CuAl6 in C2/m, at 10 GPa
functional: r2SCAN
longest Al bond length in the first coordination shell: 2.759 Å
dilatation ΔV/V: -8.038 %

orthorhombic Pt-Al compound Pt₂Al in Pmma, No. 51, ε_biax = +3% in the (001) plane
functional: r2SCAN
longest Al bond length in the first coordination shell: 3.071 Å
perpendicular strain ε_⊥ along the (001) normal: -2.212 %

orthorhombic aluminum oxide AlO in Imm2, No. 44, ε_biax = -2% in the (010) plane
functional: HSE06
longest Al bond length in the first coordination shell: 1.795 Å
perpendicular strain ε_⊥ along the (010) normal: 1.617 %

orthorhombic Sc-In-Al-Ga compound Sc₈In₂AlGa in Imm2, No. 44, ε_biax = +4.5% in the (100) plane
functional: r2SCAN
longest Al bond length in the first coordination shell: 3.417 Å
perpendicular strain ε_⊥ along the (100) normal: -3.579 %

monoclinic Ag-Cu-Al compound Ag₂Cu₃Al₅ in Cm, No. 8, ε_biax = -0.8% in the (100) plane
functional: r2SCAN
longest Al bond length in the first coordination shell: 3.258 Å
perpendicular strain ε_⊥ along the (100) normal: 0.604 %

orthorhombic Ag-Al compound Ag₂Al in Pmmn, No. 59
functional: r2SCAN
longest Al bond length in the first coordination shell: 2.968 Å

monoclinic In₄AlN₃As₂ in Cm, No. 8, ε_[010] = +2%, uniaxial
functional: r2SCAN
longest Al bond length in the first coordination shell: 2.061 Å
mean strain normal to the load axis: -0.711 %

In5AlAs4Sb2 in Pmm2
functional: r2SCAN
longest Al bond length in the first coordination shell: 2.651 Å

monoclinic AlNbO4 in C2/m, +1.6% uniaxial strain along [010]
functional: r2SCAN
longest Al bond length in the first coordination shell: 1.958 Å
mean strain normal to the load axis: -0.401 %

triclinic calcium aluminum chromium fluoride Ca₂AlCrF₁₀ in P1̄, No. 2
functional: HSE06
longest Al bond length in the first coordination shell: 1.869 Å

orthorhombic Ti-Nb-Al compound TiNbAl₆ in Cmme, No. 67, 6 GPa
functional: r2SCAN
longest Al bond length in the first coordination shell: 2.841 Å
dilatation ΔV/V: -4.268 %